Computed values

Formula & Space group & Case & Method & Remark & Result \\
\hline
first transition state of Si-Ge bond breaking in the wet etching of SiGe by aqueous OH⁻ (cluster model Si(GeH$_{3}$)$_{2}$F-GeH$_{3}$) & - & 3 further explicit waters, etchant at 1 mol/L, associative path; at this point: Si-O forms and 2 H transfers & B3LYP-D4/C-PCM & - & internuclear distance of the scissile Si–Ge bond to the leaving group 2.392 Å; magnitude of the imaginary wavenumber 894 cm-1; length of the forming Si–O bond 2.549 Å; forming bond–leaving group bond angle 78 ° \\
Ta(NMe2)5 adsorbed on Si(100)-(2×1), with one Cl on each dimer atom & - & coverage 0.85 per nm², intact & r2SCAN+rVV10 & the gap nearly closes, so it's sensitive to the cell and method & surface deformation energy 0.01 eV; energy cost of distorting the adsorbate from its free geometry to its adsorbed geometry 0.02 eV; adsorbate-surface interaction energy relative to the deformed fragments -0.69 eV; nonlocal correlation contribution to the adsorption energy (dispersion) -0.57 eV \\
gas-phase DEA channel ZnCl(NH$_{2}$) + e⁻ → ZnCl⁻ + NH$_{2}$ & - & - & B2GP-PLYP-D3(BJ)//ωB97X-D3(BJ) & not checked against measurements & thermochemical threshold at 0 K 1.36 eV \\
gaseous Sn(NMe2)3 & - & name: tris(dimethylamido)tin & ωB97M-V//ωB97X-D3(BJ) & - & N 2p character of the excess-electron orbital in the relaxed anion 44 %; Sn 5p character of the excess-electron orbital in the relaxed anion 25 %; Sn 5s character of the excess-electron orbital in the relaxed anion 15 %; H 1s character of the excess-electron orbital in the relaxed anion 10 %; rms radius of the anion orbital holding the extra electron after geometry relaxation 2.2 Å \\
zincblende carborundum & - & point defect $\mathrm{Mo_{C}}$, defect charge +2, Mo in a relaxed off-site position, scattering by free carriers excluded & HSE06 (partly with r2SCAN force constants) + T-matrix and Boltzmann transport & the same calculation in r2SCAN missed its lab check on dopants that give free carriers; the defect's scattering is probably a little low; may not be converged in the phonon mesh; rough, as it's largely extrapolated to long waves; from a small supercell, whose images affect the defect strongly & phononic thermal conductivity at 300 K with 1 × 10²¹ defects per cubic centimetre 52.2 W m-1 K-1 \\
ordered Hf$_{0.5}$Zr$_{0.5}$O$_{2}$ & Pc & $\mathrm{V_{O}}$–$\mathrm{V_{Zr}}$, polar orthorhombic phase, Hf and Zr in alternate (001) planes, charge -1, spin 1/2, on the O site with 1 Hf and 2 Zr at a mean 2.11 Å, about C1 symmetry, nucleus: O with 2 Zr at 2.07 to 2.15 Å, 1 Hf at 2.19 Å and 1 O at 2.21 Å, 2.21 Å from the atom with the most spin & r2SCAN on HSE06 geometries & this charge is never the stable one & ¹⁷O quadrupolar coupling constant C$_{Q}$ -4.01 MHz; ∫(ρ↑ − ρ↓) dV over the atom's Voronoi cell 0.286 electrons \\
gas-phase dissociative ionization e⁻ + WF5(NHtBu) → WF5⁺ + NHtBu + 2 e⁻ & - & - & PBE0-D3(BJ)//ωB97X-D3(BJ) & not checked against measurements & thermochemical threshold at 0 K 12.23 eV \\
wurtzite ZnO with Ca on 8.33% of the cation sites & - & (0001) film at +1% biaxial strain, one quasi-random Zn44Ca4O48 cell & GGA-PBEsol & not checked against measurements & a lattice parameter 3.305 Å; lattice constant c 5.168 Å \\